Computed values

gas-phase dissociative electron attachment e⁻ + NbMe2 → NbMe + CH3⁻ by r2SCAN-D4//ωB97X-D3(BJ) (remark: not checked against measurements) => thermochemical onset at 0 K 2.75 eV
the gas-phase ligand exchange MoF6 + SiH2Cl2 → MoClF5 + SiH2ClF by PBE0-D3(BJ)//ωB97X-D3(BJ) (remark: not checked against measurements) => enthalpy change of the reaction at 298 K -14.4 kJ/mol
the reaction CH3NC(CH3)NCH* → CH3NC(CH3)NC* + H* on Ru(0001) by rev-vdW-DF2 => length of the breaking C-H bond in the transition state 1.45 Å, abs(ν_imag) at the TS, rigid slab 626 cm^-1, Bader charge on the adsorbate in the transition state (net) -0.65 e, zero-point vibrational energy correction to the forward reaction barrier -0.15 eV
amorphous In-Ga-Zn-O (In:Ga:Zn = 1:3:6), O atom (of a hydroxyl; neighbours Ga at 2.06 Å (which has 5 O), Zn at 2.07 Å (4 O), In at 2.36 Å (5 O); H at 0.976 Å; 0.98 Å from the defect) at an O vacancy holding two H (charge +2; as one H on metal and a hydroxyl; the missing O was bonded to 1 In, 1 Ga and 1 Zn; nearest metals Ga at 2.1 Å, Zn at 2.5 Å, In at 2.7 Å, Zn at 3.3 Å and Ga at 3.5 Å) by r2SCAN (remark: not checked against measurements; a learned potential made the glass; without the cell's charged background, about 0.2 eV higher per unit of positive charge; with the core hole its sign may differ) => initial-state O 1s core-level shift (CLS) from the mean O binding energy in the defect-free film 0.84 eV, initial-state oxygen 1s core-electron binding energy minus that of the same atom without the defect 1.51 eV
wurtzite AlN containing 16.7 at.% boron relative to total cations, (0001) film, equibiaxial strain -3%, one SQS realization (Al40B8N48), single polarization domain by PBEsol (remark: the same calculation in r2SCAN+rVV10 missed its lab check; linear only in small strains; functionals disagree widely) => d33,f along the film normal -2.28 pm/V
Sr3Ti2O7 in the Ruddlesden-Popper structure with lanthanum on strontium sites and aluminum on titanium sites (1 La and 1 Al in 2 formula units), lowest arrangement found, stress-free, space group Amm2, the ideal Ruddlesden-Popper cell's axes a ≤ b by PBEsol on r2SCAN+rVV10 geometries (remark: not checked against measurements) => mean Born dynamical charge of oxygen in the a direction -2.83 e, avg. O Born effective charge (BEC, bb component) -2.83 e, average c-axis Born charge of oxygen -2.72 e
bare NiSi(010), in the setting Pnma, whose b is the shortest axis, surface Si atom (bonded to 4 Ni and Si, and to S of the adsorbate; 0.1 Å above the adsorbate-free surface's top heavy atom) beside reacted SOCl2 (split into OS (on Ni and Si) and 2 × Cl (on Si)), coverage 0.89 per nm² by r2SCAN on r2SCAN+rVV10 geometries (remark: the thin slab distorts; the surface is metastable, as it has a lower form; other products may be lower) => ground-state partial charge on Si from Bader analysis 0.69 e, atoms-in-molecules (AIM) charge on Si with the core vacancy present and its charge counted -0.21 e
SiH2N(CH3)2_ad → SiHN(CH3)2_ad + H_ad on TiSi2(021) (C49 phase, Si termination, axes b > c > a) by optB88-vdW//rev-vdW-DF2 (remark: not checked against measurements) => reaction energy for separately adsorbed reactants and products -0.34 eV
gaseous Zr(OMe)4, name: tetramethoxozirconium by ωB97M-V//ωB97X-D3(BJ) => energy of the optimised cation relative to the vertically ionised molecule -0.66 eV
Σ99 (557)[1-10] symmetric tilt grain boundary in fcc Al by r2SCAN + Landauer transport (remark: this method missed its lab check) => specific resistance 0.346 fΩ m², 1 − T̄ (T̄ = mean electron transmission probability) 32.7 %, G/A (Landauer) 0.9439 ×10¹⁵ S/m²
bare Cu(111), one impact of a neutral 5 eV H atom, incident along the normal, on a line that passes 0.71 Å from Cu at the top and 1.90 Å from Cu at the top, slab at 0 K, at the moment of the greatest force on the projectile by r2SCAN+rVV10 on r2SCAN geometries (remark: not checked against measurements; one trajectory, not a mean; leaves out the loss to the electrons, which may be larger) => potential energy referenced to the undisturbed surface and a distant projectile 1.57 eV
gas-phase dissociative electron attachment e⁻ + SiMe3(NEt2) → SiMe3 + NEt2⁻ by CCSD(T)//ωB97X-D3(BJ) (remark: not checked against measurements) => thermochemical onset at 0 K 3.37 eV
appearance of F⁺ from gaseous TaF3Cl under electron impact (co-products: TaF2Cl + 2 e⁻) by PBE0-D3(BJ)//ωB97X-D3(BJ) (remark: not checked against measurements) => thermochemical onset at 0 K 23.19 eV
2H-MoSe2 (P63/mmc) substitutionally doped with niobium to 5.0×10²⁰ cm⁻³ (3.12% of the molybdenum sites), layered bulk crystal, periodic neutral dopants, pristine r2SCAN+rVV10 cell, no SOC by TASK on r2SCAN+rVV10 geometries (remark: the same calculation in HSE06 missed its lab check) => optical effective mass along c of the undoped host in the rigid-band approximation at the same hole concentration 1.30 m_0, optical effective mass perpendicular to the c axis of the undoped host in the rigid-band approximation at the same hole concentration 0.833 m_0
4H-carborundum, B–F defect pair (B_C–F_i), charge-state-specific ground-state geometry by DD-r2SCAN (remark: not checked against measurements) => charge-state +2 relaxation volume, Fermi level pinned to the valence band edge 13.2 Å3, Ω_rel for q = +2 with EF at the conduction-band minimum 14.1 Å3, change in formation energy per unit tensile biaxial strain in the (001) plane for charge state +2 with the Fermi level at the valence band maximum -513 meV/%, minimum ∂E_form/∂ε over orientations, uniaxial tension along [100] with lateral relaxation, charge state +2, Fermi level at Ev -225 meV/%, formation energy change per unit tensile strain under [100] uniaxial stress, highest value over orientations, q = +2, EF at the valence band maximum -164 meV/%
otherwise H-passivated (110) surface of Si, band of the twist of SiH2 bonded to Cl and Si (one mode per cell) at the reacting site after the step SiH2Cl2(g) → SiH2Cl* + Cl* (at two bonded surface atoms (bare Si and bare Si)), cell covering 1.3 square nanometres by PBEsol (remark: not checked against measurements; the product may have lower forms; rough, from few k-points) => in-plane IR intensity per cell (x + y) 58 km/mol